Within HISS, an unsaturated bond on a Ga atom bonded to three As atoms, close to the interface of Al<sub>2</sub>O<sub>3</sub> on In<sub>0.5</sub>Ga<sub>0.5</sub>As(110) (0.8 Å into the In0.5Ga0.5As from interface 2, the lower (110) face of In0.5Ga0.5As against Al2O3, total charge +1, reaction: Ga-H + H in a bond of the channel → bare Ga + H2) (remark: one path at one site in one model; the bonds that change differ from those named; not checked against measurements) is found to have an E<sub>IS</sub> relative to isolated DB⁰ + H<sub>2</sub>(g) + h⁺ at the In<sub>0.5</sub>Ga<sub>0.5</sub>As VBM of -1.25 eV, an energy of the transition structure minus the summed energies of a lone neutral dangling bond, a gas-phase H<sub>2</sub> molecule and a hole at the In<sub>0.5</sub>Ga<sub>0.5</sub>As VB maximum of -0.09 eV and a FS energy vs. bare neutral DB, H<sub>2</sub>(g) and a hole at the In<sub>0.5</sub>Ga<sub>0.5</sub>As VB edge of -1.43 eV.